Simulation summary

| formula | case | functional | remark | result |
|---|---|---|---|---|
| chlorine-on-oxygen substitutional defect in InGaZnO₄ (amorphous, 3 K/ps cooling) | where the removed O had bonds to Ga (1.88 Å), Zn (2.02 and 2.10 Å) and In (2.29 Å) | HSE06 | a learned potential made the glass; not checked against measurements; one site in one model; includes a lasting rearrangement of the glass | incorporation energy of ½Cl₂ into the O vacancy (initial charge 0, final charge +1, Fermi energy at the CBM, negative if exothermic) -2.15 eV; incorporation energy of ½Cl₂ into the O vacancy (initial charge +2, final charge +1, Fermi energy at the CBM, negative if exothermic) -1.77 eV |
| single N-for-O substitution in an amorphous oxide with cation composition In:Ga:Zn = 3:2:1 | at an O position whose bonds measured 1.98 and 2.11 Å to Ga and 2.12 and 2.19 Å to In before the defect was created | r²SCAN | a learned potential made the glass; not checked against measurements, and a related check on crystals missed; one site in one model | incorporation energy of ½N₂ into the O vacancy (initial charge 0, final charge -1, Fermi energy at the CBM, negative if exothermic) 0.46 eV; incorporation energy of ½N₂ into the O vacancy (initial charge +2, final charge -1, Fermi energy at the CBM, negative if exothermic) 0.66 eV |
| single N-for-O substitution in an amorphous oxide with cation composition In:Ga:Zn = 5:1:6 | where the removed O had bonds to Zn (1.99 and 2.12 Å) and In (2.05 and 2.31 Å) | DD-PBE0 | a learned potential made the glass; not checked against measurements, and a related check on crystals missed; one site in one model | incorporation energy of ½N₂ into the O vacancy (initial charge 0, final charge -1, Fermi energy at the CBM, negative if exothermic) 1.08 eV; incorporation energy of ½N₂ into the O vacancy (initial charge +2, final charge -1, Fermi energy at the CBM, negative if exothermic) -0.03 eV |
| single Cl-for-O substitution in an amorphous oxide with cation composition In:Ga:Zn = 2:1:2 | O site with Zn–O = 2.01 Å and In–O = 2.08, 2.19, 2.24 Å before defect formation | DD-PBE0 | a learned potential made the glass; not checked against measurements; one site in one model | incorporation energy of ½Cl₂ into the O vacancy (initial charge 0, final charge +1, Fermi energy at the CBM, negative if exothermic) -0.99 eV; incorporation energy of ½Cl₂ into the O vacancy (initial charge +2, final charge +1, Fermi energy at the CBM, negative if exothermic) -3.02 eV |
| single N-for-O substitution in an amorphous oxide with cation composition In:Ga:Zn = 3:1:1 | at the position of a host O atom formerly bound to In (2.03 Å), In (2.06 Å) and In (2.09 Å) | HISS | a learned potential made the glass; not checked against measurements, and a related check on crystals missed; one site in one model | incorporation energy of ½N₂ into the O vacancy (initial charge 0, final charge -1, Fermi energy at the CBM, negative if exothermic) 0.92 eV; incorporation energy of ½N₂ into the O vacancy (initial charge +2, final charge -1, Fermi energy at the CBM, negative if exothermic) 0.56 eV |
| Cl dopant at the O site of amorphous In-Ga-O with cation ratio In:Ga = 1:2 | on O site, pre-defect bond distances to Ga/In/In = 1.82/2.10/2.21 Å | HSE06 (relaxed in HSE06) | a learned potential made the glass; not checked against measurements; one site in one model | incorporation energy of ½Cl₂ into the O vacancy (initial charge 0, final charge +1, Fermi energy at the CBM, negative if exothermic) -1.92 eV; incorporation energy of ½Cl₂ into the O vacancy (initial charge +2, final charge +1, Fermi energy at the CBM, negative if exothermic) -2.64 eV |
| N on O's site in amorphous Ga2O3 | at an O site originally bonded to Ga at 1.86 Å, Ga at 1.89 Å, Ga at 1.96 Å | HSE06 (relaxed in HSE06) | a learned potential made the glass; not checked against measurements, and a related check on crystals missed; one site in one model | incorporation energy of ½N₂ into the O vacancy (initial charge 0, final charge -1, Fermi energy at the CBM, negative if exothermic) -1.32 eV |
| single F-for-O substitution in an amorphous oxide with cation composition In:Ga:Zn = 4:2:3 | per-site values, averaged | HISS | a learned potential made the glass; not checked against measurements; the sites that gave a value needn't be typical | incorporation energy of ½F₂ into the O vacancy (initial charge +2, final charge +1, Fermi energy at the CBM, negative if exothermic) -5.13 eV |
| Cl on O's site in amorphous In-Ga oxide (In:Ga = 1:5) | at an O site originally bonded to Ga at 1.91 Å, Ga at 2.06 Å, Ga at 2.07 Å, In at 2.33 Å | HSE06 (relaxed in HSE06) | a learned potential made the glass; not checked against measurements; one site in one model; includes a lasting rearrangement of the glass | incorporation energy of ½Cl₂ into the O vacancy (initial charge 0, final charge +1, Fermi energy at the CBM, negative if exothermic) -1.65 eV; incorporation energy of ½Cl₂ into the O vacancy (initial charge +2, final charge +1, Fermi energy at the CBM, negative if exothermic) -2.01 eV |
| N on O's site in amorphous In-Ga oxide (In:Ga = 3:1) | at an O site originally bonded to Ga at 1.81 Å, Ga at 1.99 Å, In at 2.10 Å | HISS | a learned potential made the glass; not checked against measurements, and a related check on crystals missed; one site in one model; includes a lasting rearrangement of the glass | incorporation energy of ½N₂ into the O vacancy (initial charge 0, final charge -1, Fermi energy at the CBM, negative if exothermic) 0.02 eV; incorporation energy of ½N₂ into the O vacancy (initial charge +2, final charge -1, Fermi energy at the CBM, negative if exothermic) -0.19 eV |
| single F-for-O substitution in an amorphous oxide with cation composition In:Ga:Zn = 1:4:1 | O site originally coordinated by two Ga at 1.81 and 1.91 Å and one In at 2.12 Å | r²SCAN | a learned potential made the glass; not checked against measurements; one site in one model | incorporation energy of ½F₂ into the O vacancy (initial charge 0, final charge +1, Fermi energy at the CBM, negative if exothermic) -5.21 eV; incorporation energy of ½F₂ into the O vacancy (initial charge +2, final charge +1, Fermi energy at the CBM, negative if exothermic) -4.13 eV |
| single N-for-O substitution in an amorphous oxide with cation composition In:Ga:Zn = 2:3:1 | former O site (originally 2 × Ga at 1.88/2.02 Å, 1 × Zn at 2.12 Å, 1 × In at 2.22 Å) | DD-PBE0 | a learned potential made the glass; not checked against measurements, and a related check on crystals missed; one site in one model | incorporation energy of ½N₂ into the O vacancy (initial charge 0, final charge -1, Fermi energy at the CBM, negative if exothermic) -1.02 eV; incorporation energy of ½N₂ into the O vacancy (initial charge +2, final charge -1, Fermi energy at the CBM, negative if exothermic) -1.37 eV |